Computed values

Calculations on a H interstitial in α-Al2O3 [No. 167] (charge 0, spin 1/2, about S6 symmetry, nucleus: Al with 6 O at 1.85 to 1.97 Å, 3.66 Å from the atom with the most spin, mean of 6 alike) with PBEsol on HSE06 geometries (remark: this charge is never the stable one; the isotropic part lacks core polarization) yield a ²⁷Al isotropic hyperfine coupling constant of 7.43 MHz and an axial part b of the aluminum-27 hyperfine interaction (A∥ = A_iso + 2b) of 0.73 MHz.